Computed values

WC run on Mn2AuC (R-3m), (11-20) surface, 4.3 Å film finished: net moment = 1.41 μB per atom
HISS run on tetragonal CoPtNi2 (I-4m2, No. 119), (100) facet, 7.2 Å thick layer (remark: doubtful: the cells may be in different spin or electronic states, so their differences needn't come from the stated change) finished: net moment = 1.17 μB per atom
LDA run on monoclinic CoMnS3 (P2_1/m, No. 11), (010) facet, 11.4 Å thick layer (remark: doubtful) finished: net moment = 0.25 μB per atom
r2SCAN+rVV10 run on BaCaMn4Bi4 (Pm) (remark: not the ground state) finished: net moment = 1.70 μB per atom